First-principles data

At the ωB97X-D3(BJ) level, gaseous Ga(iPr)2⁺ (singlet, cation of: diisopropylgallium) shows a Ga–C distance (center to ligand) of 1.944 Å and an angle between two Ga–C bonds of 180 degrees.

According to ωB97X-D3(BJ), the gas-phase Ga(C2H5)3···AlCl3 adduct formed prior to ligand exchange to Ga(C2H5)2Cl and Al(C2H5)Cl2 (singlet state) has a length of the Ga–C bond that is cleaved in the reaction of 2.00 Å, a MBO of the Ga–C bond that breaks in the reaction of 0.91, a length of the Al–Cl bond that is cleaved in the reaction of 2.13 Å, a MBO of the Al–Cl bond that breaks in the reaction of 1.05, a Ga–Cl separation for the bond created by the reaction of 2.69 Å and a Mayer bond order of the Ga–Cl bond formed in the reaction of 0.21.

According to ωB97X-D3(BJ), the gas-phase ligand exchange Ga(CH3)3 + SiCl4 → Ga(CH3)2Cl + SiCl3CH3 has a length of the reacting Ga–C bond in the first reactant of 1.97 Å, a MBO(Ga–C) for the reacting bond in the first reactant of 1.03, a net charge on the Ga atom in reactant 1 by Hirshfeld partitioning of 0.52 e, a length of the reacting Si–Cl bond in the second reactant of 2.02 Å, a Si–Cl Mayer bond order in the second reactant (reacting bond) of 1.25 and a q$_{Hirshfeld}$(Si) in reactant 2 of 0.34 e.

According to ωB97X-D3(BJ), gaseous GaMe2(SiCl3)⁺ (doublet, cation of: dimethyl(trichlorosilyl)gallium) has a Ga–C distance (center to ligand) of 1.927 Å, a d(Ga–Si) of 2.693 Å, an angle between two Ga–C bonds of 158 degrees and an angle subtended at Ga by C and Si of 101 degrees.

At the ωB97X-D3(BJ) level, the Ga(CH$_3$)$_3$ + HCOOH → Ga(HCOO)(CH$_3$)$_2$ + CH$_4$ protolysis transition state in the gas phase (on the singlet surface) shows a length of the breaking Ga–C bond of 2.16 Å, a Ga-C Mayer bond order (breaking bond) of 0.60, a length of the breaking H–O bond of 1.21 Å, a H-O Mayer bond order (breaking bond) of 0.49, a forming Ga–O bond length of 2.02 Å and a Ga–O Mayer bond order (forming bond) of 0.50.

According to ωB97X-D3(BJ), the protonolysis reaction Ga(C$_2$H$_5$)$_3$(g) + HI(g) → Ga(C$_2$H$_5$)$_2$I(g) + C$_2$H$_6$(g) has a length of the reacting Ga–C bond in the first reactant of 1.98 Å, a MBO(Ga–C) for the reacting bond in the first reactant of 1.01, a net charge on the Ga atom in reactant 1 by Hirshfeld partitioning of 0.50 e, a length of the reacting H–I bond in the second reactant of 1.61 Å and a H–I Mayer bond order in the second reactant (reacting bond) of 0.99.

At the ωB97X-D3(BJ) level, gaseous GaMe2(Me-amd)⁺ (doublet, cation of: (N,N'-dimethylacetamidinato)dimethylgallium) shows a Ga–C distance (center to ligand) of 1.942 Å, a Ga–N distance (center to ligand) of 2.149 Å, an angle between two Ga–C bonds of 139 degrees, an angle subtended at Ga by C and N of 108 degrees and an angle between two Ga–N bonds of 60 degrees.

At the ωB97X-D3(BJ) level, the product adduct in the gas-phase ligand-exchange reaction of Ga(CH$_3$)$_3$ with Al(C$_2$H$_5$)$_3$ to give Ga(C$_2$H$_5$)(CH$_3$)$_2$ and Al(C$_2$H$_5$)$_2$(CH$_3$) (2S+1 = 1) shows a length of the Ga–C bond that is cleaved in the reaction of 2.18 Å, a MBO of the Ga–C bond that breaks in the reaction of 0.55, a length of the Al–C bond that is cleaved in the reaction of 3.65 Å, a MBO of the Al–C bond that breaks in the reaction of 0.00, a Ga–C separation for the bond created by the reaction of 1.98 Å and a Mayer bond order of the Ga–C bond formed in the reaction of 1.06.

At the ωB97X-D3(BJ) level, gaseous GaMeCl2⁺ (doublet, cation of: dichloro(methyl)gallium) shows a d(Ga–C) of 2.271 Å, a Ga–Cl distance (center to ligand) of 2.055 Å, a min ∠C-Ga-Cl of 105 degrees, a widest C–Ga–Cl angle of 106 degrees and an angle between two Ga–Cl bonds of 149 degrees.

At the ωB97X-D3(BJ) level, gaseous GaMe2(SiCl3) (name: dimethyl(trichlorosilyl)gallium) shows a Ga–C distance (center to ligand) of 1.960 Å, a d(Ga–Si) of 2.402 Å, an angle between two Ga–C bonds of 127 degrees, a min ∠C-Ga-Si of 116 degrees and a widest C–Ga–Si angle of 117 degrees.

At the ωB97X-D3(BJ) level, gaseous GaMe(NHtBu) (name: (tert-butylamido)(methyl)gallium) shows a Ga–C distance (center to ligand) of 1.995 Å, a d(Ga–N) of 1.837 Å and an angle subtended at Ga by C and N of 115 degrees.

According to ωB97X-D3(BJ), gaseous GaMe3(NCMe) (name: (acetonitrile)trimethylgallium) has a Ga–C distance (center to ligand) of 1.986 Å, a d(Ga–N) of 2.238 Å, an angle between two Ga–C bonds of 118 degrees and an angle subtended at Ga by C and N of 97 degrees.

At the ωB97X-D3(BJ) level, gaseous GaMe(OH)2 (name: dihydroxo(methyl)gallium) shows a d(Ga–C) of 1.946 Å, a shortest central atom–ligand distance d(Ga–O) of 1.784 Å, a max. central atom-ligand distance d(Ga-O) of 1.794 Å, a min ∠C-Ga-O of 122 degrees, a widest C–Ga–O angle of 127 degrees and an angle between two Ga–O bonds of 111 degrees.